First-principles data

DFT (r2SCAN) predicts that Al2MoTi3 (P-3m1) has a bulk modulus of 146 GPa.

hybrid DFT (HSE06) gives TmLiSiO4 (Pnma) (remark: 4f levels left out) a computed band gap of 6.73 eV.

hybrid DFT (HSE06) predicts that LuNaO2 (R-3m) has a computed band gap of 5.59 eV.

DFT (r2SCAN) gives MgBeSi2P4 (I-4) a magnetic moment of 0.00 μB per atom.

DFT (r2SCAN) gives the (001) surface of MnCo6Si (Amm2) a surface energy of 2.26 J/m².

DFT (r2SCAN) gives the AlV2N(20-21) surface (P63/mmc) a surface energy of 1.99 J/m².

DFT (r2SCAN) gives the AlCo3Mn2(01-12) surface (P-3m1) a work function of 3.95 eV.

DFT (r2SCAN) gives BiInTi6 (Pm-3) a shear modulus of 61 GPa and a Young's modulus of 154 GPa.

strained cells' stresses (r²SCAN+rVV10) predicts that ZrSr4N4 (P-1) has a longitudinal modulus, as AMSET was given it of 119 GPa.

DFT (r2SCAN) predicts that Na2BaSnS4 (I-42m) has a volume of 26.6 Å³ per atom.

DFT (r2SCAN) predicts that the Pt6Ca2As3(21-30) surface (P-62m) has a surface energy of 1.03 J/m².

DFT (r2SCAN) gives CdAg2SiSe3S (Cm) a magnetic moment of 0.00 μB per atom.

G0W0@r²SCAN (with r²SCAN's spin-orbit coupling added) predicts that AlGaN2 (Pna21) has a computed least direct gap by G0W0 with spin-orbit coupling of 4.89 eV and a computed excess of the least direct gap over the band gap by G0W0 with spin-orbit coupling of 0.00 eV.

DFT (r2SCAN) predicts that FeAg2I4 (I-42m) has a shear modulus of 5 GPa and a Young's modulus of 14 GPa.

DFT (r2SCAN) predicts that Zn4Se3S (P-43m) has a volume of 21.9 Å³ per atom.

Boltzmann equation in the hybrid HSE06 gives AlGaZnO4 (Imma) a share of the lattice thermal conductivity that is tunnelling between modes at 300 K by the Boltzmann equation in HSE06 of 1.92 %, a ratio of the best direction's lattice thermal conductivity to the worst's at 300 K by the Boltzmann equation in HSE06 of 1.06, a lattice thermal conductivity in its worst direction at 300 K by the Boltzmann equation in HSE06 of 23.00 W/(m K), a mean width of the phonons, as a share of their frequency, in HSE06 at 300 K of 1.3 % and a mean lattice thermal conductivity in HSE06 at 300 K of 23.69 W/(m K).

HSEsol predicts that Ti2AlO5 (Cmcm) has a volume of 10.7 Å³ per atom.

r²SCAN with independent particles and HSE06's gap, at long wavelengths predicts that Sr3GeO5 (I4cm) has a long-wave birefringence by independent particles of 0.017 and a long-wave refractive index by independent particles of 1.81.

DFT (r2SCAN) predicts that GaHgSbTe (R3m) has an electron-phonon coupling λ with 0.05 holes per atom in r2SCAN of 0.183, a logarithmic mean energy of the phonons that couple with 0.05 holes per atom in r2SCAN of 7.6 meV, a superconducting temperature by anisotropic theory with 0.05 holes per atom in r2SCAN of 0.0 K and a superconducting temperature with 0.05 holes per atom in r2SCAN of 0.0 K.

DFT (r2SCAN) predicts that ZnCu2SiTe2Se2 (C2) (remark: with a line 99% as strong at 346 cm⁻¹) has a strongest infrared line of 378 cm⁻¹.

DFT (r2SCAN) predicts that CuNb2 (P4/nmm) has a magnetic moment of 0.00 μB per atom.

DFT (r2SCAN) gives Co21Al2B6 (Fm-3m) a bulk modulus of 231 GPa.

DFT (r2SCAN) gives the PdSr3Ba2(013) surface (Immm) (remark: perhaps lowered by a distortion) a surface energy of 0.34 J/m².

DFT (r2SCAN) predicts that SrLiSb (Pnma) has a magnetic moment of 0.00 μB per atom.